Calculated properties

Formula & Space group & System & Theory & Remark & Theoretical VBM–CBM gap [eV] & observed \\
\hline
Ba4HfO6 & R-3c & +0.5% biaxial strain in the (0001) plane & PBE0@PBE & - & 5.37 & - \\
hexagonal In$_2$AlGaO$_6$ & P$\bar{6}$m2 & - & DFT (PBEsol) & - & 1.79 & - \\
TiCu & P-6m2 & at 7.5 GPa & DFT (PBEsol) & - & 0.00 & - \\
tetragonal Mg$_3$F$_2$Br$_4$ & I4/mmm & (001) plane strained biaxially by +2.4% & GLLB-SC & - & 6.65 & - \\
rhombohedral ScAlN$_2$ & R$\bar{3}$m & same cell size and shape as InAlN$_2$ & DFT-LDA & - & 0.82 & - \\
cubic LAO & Pm$\bar{3}$m & under +0.75% shear between [110] and [001] & PBEsol+SOC & - & 3.34 & unstrained LaAlO3 (perovskite): band gap = 5.6 eV (d-state bandgap) \\
rhombohedral ScSbTe$_3$ & R3m & - & DFT-LDA & - & 0.22 & - \\
monoclinic HfZrSe$_4$ & C2/m & - & HSE06@PBE & doubtful: the step to a band edge, which was taken from another method's bands, may not hold here & 0.89 & - \\
orthorhombic GeSi$_3$ & Pmn2$_1$ & (001) plane strained biaxially by -0.75% & DFT-LDA & doubtful: the k-points may have missed a band edge, or a crossing of bands & 0.48 & - \\
hexagonal Sc$_2$LuAlO$_6$ & P$\bar{6}$m2 & at 3 GPa & r2SCAN0 & - & 6.39 & - \\
orthorhombic SnGe$_2$SiO$_8$ & Cmm2 & - & DFT (PBEsol) & - & 1.74 & - \\
orthorhombic copper gallium oxide (CuGaO$_2$) & Cmc2$_1$ & -0.8% [001] uniaxial strain & DFT-LDA & - & 0.00 & unstrained CuGaO2 (phase not stated): optical gap = 3.6 eV (direct absorption edge, at F and L points) \\